DFT results

HSEsol run on ZnSnO3 in R32, on the lattice of ZnPbO3 finished: computed band gap = 2.76 eV [measured: ZnSnO3 (phase not stated): band gap 3.5 eV (1e+20 carriers per cm³)]
DFT (r2SCAN) run on AuGaSnSe4 in I-4 finished: volume = 26.7 Å³ per atom
DFT (r2SCAN) run on Sn2InN in R3m finished: energy of formation = 0.31 eV per atom
DFT (PBEsol) run on TiNb4Mo in F-43m (remark: without LO-TO splitting) finished: top optical phonon = 363 cm⁻¹
WC run on ZrNbGa in I4/mmm, under uniaxial strain of +3% in the [110] direction finished: density of states within about 0.2 eV of the Fermi level = 0.874 states/eV per atom
DFT (LDA) run on NbCu in P4/mmm finished: reflectance at 589 nm = 56.98 %, refractive index at 589 nm = 2.984, extinction coefficient at 589 nm = 3.445, refractive index at 193 nm = 1.510, extinction coefficient at 193 nm = 2.361, lowest optical phonon at the zone centre (negative if imaginary) = 186.7 cm⁻¹
DFT (r2SCAN) run on Y6AgIn5 in Cmmm, -0.8% uniaxial strain along [001] finished: longest distance from Y to its first shell of neighbours = 3.810 Å
EAM (force field) run on Co5NiCu in I4mm finished: elastic constant C44 = 100.9 GPa, Poisson's ratio (Hill average) = 0.329, longitudinal speed of sound in a polycrystal = 5.370 km/s, transverse speed of sound in a polycrystal = 2.712 km/s, elastic Debye temperature = 404.6 K
DFT (PBEsol) run on ordered Zn0.4Cd0.6S0.2Se0.8 in Imm2 finished: computed band gap = 0.78 eV
DFT (PBEsol) run on Co8TiMn3Ga4 in Pm-3m (remark: without LO-TO splitting) finished: top optical phonon = 309 cm⁻¹
PET-OMAD-S (machine-learned potential) run on CsAgO in I4/mmm, on the lattice of CsAuO finished: shear modulus (Hill average) = 12.12 GPa, Young's modulus (Hill average) = 31.68 GPa, elastic constant C11 = 50.35 GPa, elastic constant C12 = 23.41 GPa, elastic constant C13 = 13.23 GPa, elastic constant C33 = 47.74 GPa
SevenNet-l3i5 (machine-learned potential) run on Zr2TiCu3 in P4/mmm finished: lowest optical phonon at the zone centre (negative if imaginary) = 83.25 cm⁻¹
DFT (r2SCAN) run on SnGe4Se5 in Immm finished: lattice constant a = 4.023 Å, lattice constant b = 5.710 Å, lattice constant c = 20.22 Å, density = 5.750 g/cm³, mean distance to the nearest neighbour = 2.790 Å
DFT (r2SCAN) run on Cu2SiS2Te in Imm2, at the lattice parameters of Cu2GeS2Te finished: computed smallest direct gap = 1.076 eV
optPBE-vdW run on CoAu4Ni2Cu in P4mm finished: net moment = 0.27 μB per atom
GFN1-xTB (tight binding) run on ordered WS1.75Te0.25 in P3m1 finished: volume = 17.3 Å³ per atom